{"compound": "rocksalt AlN with O on 12.5% of the anion sites and compensating vacancies on 4.17% of the cation sites", "system": "variable-cell relaxation to zero stress, Al46N42O6 supercell", "method": "r²SCAN+rVV10", "remark": "this method missed its lab check", "energy difference from the wurtzite phase, E − E_wurtzite [meV per formula unit]": 259.1}
{"compound": "planar-constrained hexagonal h-AlN with 45.8% of the cations replaced by Sc", "system": "fully relaxed Al26Sc22N48 supercell, one special quasi-random structure", "method": "HSE06 on r²SCAN+rVV10 geometries", "remark": "not checked against measurements", "energy difference from the wurtzite phase, E − E_wurtzite [meV per formula unit]": 21.3}